First-principles data

1. S at the Rh(111)/TaN(0001) coincidence interface with N-terminated WC-type TaN, one solute atom per 1.00 nm², matched at 16:13 surface cells, rotated by 13.9°, TaN strained by 1.5% and 1.5%: PBEsol (remark: the same calculation in r2SCAN missed its lab check; an idealized interface, with no sites tried inside the TaN; the fracture surfaces are metastable) change in Griffith work of interfacial separation per solute atom (Rice-Wang, negative if embrittling), solute on the rhodium fracture surface -2.22 eV
2. splitting of GeCl(OH)2-OGeH3 (GeO2 model cluster) at the Ge–O bond by H2O2 (its O–O bond remaining unbroken) under aqueous conditions, 3 further explicit waters, etchant at 1 mol/L, associative path: PBE0-D3(BJ)/SMD//B3LYP-D4 (remark: this method missed its lab check) ΔG of the product complex vs. separated reactants (25 °C) 35.9 kJ/mol
3. wurtzite Al0.67Sc0.33N containing 16.7 at.% boron relative to total cations, (0001) film at -2% biaxial strain, one quasi-random Al24Sc16B8N48 cell: LDA (remark: not checked against measurements) longitudinal acoustic velocity along c (open circuit) 8.64 km s⁻¹
4. Ru_i in amorphous HfAl2O5, charge +3, Fermi level at mid-gap, mean over cells' lowest sites: PBEsol on r²SCAN geometries (remark: not checked against measurements; a learned potential made the glass; the glass settled further in some cells; this method may prefer other sites) solution energy relative to bulk Ru 3.81 eV, solution energy referenced to the isolated Ru atom -3.96 eV
5. SiO2/Si(001), Si dangling bond (backed by three O) with B in place of the Si (charge 0; 3.3 Å into the amorphous SiO2 from the interface; nearest its centre are B at 0.0 Å, O at 1.4 Å and O at 1.4 Å) in a stack: PBEsol on HSE06 geometries (remark: atoms' shifts narrowly missed their lab check; one small model of the interface) defect-induced initial-state ΔE_B(O 1s) for one atom at a distance of 3.4 Å from the defect center 0.03 eV, defect-induced initial-state ΔE_B(O 1s) for one atom at a distance of 3.6 Å from the defect center 0.05 eV, defect-induced initial-state ΔE_B(Si 2p) for one atom at a distance of 3.7 Å from the defect center 0.02 eV, defect-induced initial-state ΔE_B(O 1s) for one atom at a distance of 3.7 Å from the defect center 0.03 eV, defect-induced initial-state ΔE_B(O 1s) for one atom at a distance of 3.8 Å from the defect center 0.10 eV, defect-induced initial-state ΔE_B(O 1s) for one atom at a distance of 4.0 Å from the defect center 0.04 eV
6. amorphous MoO3 with 4.1 OH per nm² (a model of molybdenum's native oxide), reaction [C6H6N]* + MoCl5 → Cl* + [C6H6N]MoCl4 at a full inhibitor layer of aniline (bound by aniline + OH* → C6H6N* + H2O; 2.7 per nm²), 1.46 nm² cell, gas at 10 Pa: transition-state theory on rev-vdW-DF2//r²SCAN+rVV10 (remark: not checked against measurements; from a constrained structure, not a true saddle; one patch of a glass that a learned potential made; with estimated vibrations) log10[k(400 °C)/s⁻¹] for the adsorbed precursor state reacting 2.4
7. wurtzite GaN [No. 186], La_Ga defect: r2SCAN nearest-neighbour distance d_NN of La (neighbour: N), charge +1 2.26 Å, off-center displacement of La (charge state +1) 0.24 Å, nearest-neighbour distance d_NN of La (neighbour: N), charge 0 2.28 Å, off-center displacement of La (charge state 0) 0.04 Å
8. bare W(110), CF3COOH adsorbed, 1.13 nm² cell: transition-state theory on rev-vdW-DF2//r²SCAN+rVV10 (remark: this method missed its lab check on desorption) activation energy for molecular desorption from the Arrhenius equation at 250 °C 2.11 eV, log10 of the first-order rate constant for molecular desorption in s⁻¹ at 150 °C -6.4, log10 of the first-order rate constant for molecular desorption in s⁻¹ at 250 °C -1.6, log10 of the first-order rate constant for molecular desorption in s⁻¹ at 350 °C 1.7, log10 of the first-order rate constant for molecular desorption in s⁻¹ at 450 °C 4.0
9. monolayer of SnTe isostructural with SnS, relaxed from a polar start: r2SCAN (remark: not checked against measurements) absolute VBM position (referenced to the vacuum above) -4.288 eV, CB edge position vs. top vacuum level -3.259 eV
10. the reaction Al(CH3CH(CH2)CH3)3Cl* + Rh(PF3)2* → Al(CH3CH(CH2)CH3)2Cl* + Rh(CH3CH(CH2)CH3)(PF3)2* on Al/Rh-terminated RhAl(110): harmonic transition-state theory on optB88-vdW//rev-vdW-DF2 (remark: the same calculation in rev-vdW-DF2 missed its lab check on barriers) log10 of the forward rate constant in site⁻¹ s⁻¹ at 200 °C and unit coverages 1.0, log10 of the forward rate constant in site⁻¹ s⁻¹ at 300 °C and unit coverages 3.0, log10 of the forward rate constant in site⁻¹ s⁻¹ at 400 °C and unit coverages 4.5
11. antiparallel bilayer of MoSe2 on WSe2 midway between AbA BaB and AbA CbC stacking, sites lettered from the bottom, anions in capitals, strained to a common lattice: LDA (remark: not checked against measurements) stacking energy relative to AbA BaB 32.86 meV per unit cell, interlayer distance between facing atomic planes 3.245 Å, electrostatic potential offset between vacuum plateaus (top minus bottom) -37.7 mV
12. γ-CuBe, (110) top surface, current along [001], single crystal with fully diffuse surfaces: r²SCAN + a Boltzmann size-effect model (remark: not checked against measurements; its bulk resistivity comes from a calculation that missed its lab check) square-wire resistivity at 295 K and 5 nm linewidth 12.8 uOhm cm, square-wire resistivity at 295 K and 10 nm linewidth 8.53 uOhm cm, square-wire resistivity at 295 K and 20 nm linewidth 6.24 uOhm cm
13. layered hexagonal AlN alloyed with Ca and Ge (8.33% and 8.33% of the cation sublattice, respectively), flat layers imposed, stress-free, one quasi-random Al40Ca4Ge4N48 cell: PBEsol (remark: not checked against measurements) ΔE relative to wurtzite 209.1 meV per formula unit
14. amorphous Si3N4, surface groups: 4.3 NH2/nm² + 4.3 NH/nm², reaction N-H* + MoO2(acac)2 → N-MoO(OH)(acac)2* (MoO2(acac)2 = bis(acetylacetonato)dioxomolybdenum), 2.33 nm² cell: r²SCAN+rVV10 (remark: one patch of a glass that a learned potential made; the slab has a lower form) Bader atomic charge of the Mo atom taking part in the reaction, at the transition state 2.73 e, Bader atomic charge of the O atom taking part in the reaction, at the transition state -1.03 e
15. Ir(111), with a quarter layer of O in fcc hollows (2×2), F atom (bonded to C; one of 6 alike) of intact adsorbed hexafluoroacetylacetone (enol), coverage 0.98 per nm²: RPBE ΔSCF on r²SCAN+rVV10 geometries (remark: its lab check passed, but had no case like this; a bond of the surface opens) binding energy of the F 1s photoemission line (zero at the Fermi level, calibrated using one measured line) 686.78 eV
16. Cl substituting for Si at the coincidence interface of B20 CoSi(001) with bcc Ta(110), one solute atom per 1.15 nm², matched at 6:15 surface cells, rotated by 1°, Ta strained by 2.7% and -3.2%: r2SCAN (remark: not checked against measurements; an idealized interface, with no sites tried inside the Ta; the host has moments that may be an artifact; the interface was relaxed in a higher electronic state; the conductor would break within itself first) ΔE_FS of a substitutional solute, bulk CoSi site to CoSi fracture surface (negative if bound) -5.32 eV
17. a-In-Ga-Zn-O (In:Ga:Zn = 3:1:1) containing an O_i defect, at a site where it rests at charge 0 as a peroxide ion, with O bonded to Zn at 1.97 Å, Ga at 2.04 Å, and O bonded to In at 2.09 Å, In at 2.19 Å: HSE06 (remark: a learned potential made the glass; not checked against measurements, and a related check on crystals missed; the RPA puts such levels lower in energy; one site in one model) trap depth E_c − E_t (0/-2) 0.36 eV
18. isolated neutral Tc–La atom pair, lowest electronic state found, relative to the separate atoms: scalar-relativistic PBE0 (remark: not checked against measurements) interaction energy at a separation of 0.8 Å 646.9 eV, interaction energy at a separation of 0.9 Å 406.9 eV, interaction energy at a separation of 1 Å 254.0 eV, interaction energy at a separation of 1.1 Å 156.4 eV, interaction energy at a separation of 1.2 Å 94.95 eV, interaction energy at a separation of 1.3 Å 56.52 eV
19. gas-phase dissociation dmap⁺ (rearranged) → (CH3)2NCH2CHO + CH3⁺, parent molecule: 1-dimethylamino-2-propoxyl radical: ωB97M-V//ωB97X-D3(BJ) (remark: not checked against measurements) 0 K dissociation energy 5.41 eV
20. the reaction MoO2Br2(g) + 5/2 Si2H6(g) → MoSi2(s) + SiBr2(g) + 2 SiO(g) + 15/2 H2(g): ωB97M-V with measured sublimation enthalpies and rev-vdW-DF2's formation energy of the solid (remark: this method missed its lab check) reaction enthalpy at 298 K -0.85 eV
21. gaseous SnClBr2, name: dibromochlorotin: ωB97X-D3(BJ) distance between the tin and chlorine atoms 2.318 Å, center–ligand internuclear distance R(Sn–Br) 2.459 Å, angle Br-Sn-Br 109 °, angle between the Sn–Br and Sn–Cl bonds 107 °
22. isolated neutral Si–W atom pair, lowest electronic state found: scalar-relativistic r²SCAN highest occupied molecular orbital (HOMO) energy at r = 0.25 Å -5.56 eV, highest occupied molecular orbital (HOMO) energy at r = 0.3 Å -5.86 eV, highest occupied molecular orbital (HOMO) energy at r = 0.35 Å -6.13 eV, highest occupied molecular orbital (HOMO) energy at r = 0.4 Å -5.50 eV, highest occupied molecular orbital (HOMO) energy at r = 0.45 Å -4.68 eV, highest occupied molecular orbital (HOMO) energy at r = 0.5 Å -5.47 eV
23. Cu [No. 225], cleavage fracture on (210) planes: r2SCAN (remark: this method missed its lab check; leaves out plastic flow and lattice trapping) Griffith K_Ic for the least tough crack-front direction 0.77 MPa m^0.5, Griffith fracture toughness K_Ic (max. over crack front orientations) 0.83 MPa m^0.5
24. Ir(PF3)3(ads) → Ir(PF3)2(ads) + PF3(ads) on IrSi(011) with Si termination, axes b < a < c: rev-vdW-DF2 (remark: this method puts whole depositions too far uphill) reaction energy with each species adsorbed separately -0.59 eV
25. α-quartz SiO2, V_O-V_O complex, in its lowest form at each charge: HSE06 (remark: its two charges lie on unlike sites or axes; not checked against measurements) trap level E_t − E_v (0/-1) 7.22 eV, shift per unit pressure of the (0/-1) defect level measured from the valence band edge, E_T − E_V 89 meV/GPa, linear pressure coefficient of E_CBM − ε(0/-1) 16 meV/GPa
26. OH adsorption complex on clean Rh(111), coverage 1.01 per nm², intact: r²SCAN+rVV10 (remark: this method missed its lab check) E_ads (negative for stable adsorption) -3.10 eV
27. amorphous indium gallium zinc oxide with an atomic ratio of In:Ga:Zn = 2:1:2, In atom (bonded to 6 O at 2.10 to 2.35 Å), defect-free, quenched sample 4: r2SCAN (remark: such values missed their lab check, which had only other elements; a learned potential made the glass) ¹¹⁵In C_Q 177 MHz, η_Q 0.44
28. amorphous InGaZnO4 of low density (4.75 g/cm³), O atom (neighbours Ga at 1.82 Å (which has 4 O), Zn at 1.94 Å (4 O), In at 2.04 Å (4 O)), defect-free, quenched sample 2, 1 eV broadening, energy scale calibrated to ZnO's measured peak: r²SCAN with a full core hole (remark: not checked against measurements; a learned potential made the glass) σ_peak (O K-edge absorption, 1st of 2 peaks) 1.11 Mb, absolute height of the 2nd of 2 peaks in the oxygen K-edge absorption spectrum 0.49 Mb
29. β-Ga2O3 [C2/m], Pt on Ga's site, octahedral Ga site, charge +1: r2SCAN distance between Pt and its 4 nearest O neighbours 2.01 Å, radial force constant k_r between Pt and each of its 4 nearest O neighbours 13.5 eV/Å², interatomic distance r between Pt and its 5th–6th closest O atoms 2.04 Å, radial spring constant between platinum and the 5th to 6th closest oxygen atoms 10.9 eV/Å²
30. a 4-layer stack of MoS2 in AbA BcB CaC BcB stacking, sites lettered from the bottom, anions in capitals: LDA (remark: not checked against measurements) mean on-site electrostatic potential of layer 2 with respect to that of layer 1 (layers labeled from the bottom) -68.5 mV, mean on-site electrostatic potential of layer 3 with respect to that of layer 2 (layers labeled from the bottom) -80.5 mV, mean on-site electrostatic potential of layer 4 with respect to that of layer 3 (layers labeled from the bottom) 66.2 mV
31. *WCl6 + *SiCl3 → *WCl5 + *SiCl4 on Si-terminated tetragonal-phase WSi2(112): harmonic transition-state theory on rev-vdW-DF2 (remark: this method missed its lab check on barriers; a lower path, on which other bonds change too, may exist; a much lower path may exist; DFT didn't follow the whole path; further bonds break past the saddle) log10 of the forward rate constant in site⁻¹ s⁻¹ at 200 °C and unit coverages -11.8, log10 of the forward rate constant in site⁻¹ s⁻¹ at 300 °C and unit coverages -7.6, log10 of the forward rate constant in site⁻¹ s⁻¹ at 400 °C and unit coverages -4.7, log10 of the reverse rate constant in s⁻¹ at 300 °C, per site at unit coverages -7.8
32. diamond cubic Si, Mg_Si defect, charge +1, spin 3/2, about Td symmetry, nucleus: Mg with 4 Si at 2.59 to 2.62 Å, part of the defect and with the most spin: HSE06 (remark: the isotropic part lacks core polarization) ²⁵Mg Fermi contact term a_iso 5.49 MHz, dipolar hyperfine constant b(²⁵Mg) with A∥ = a + 2b 0.00 MHz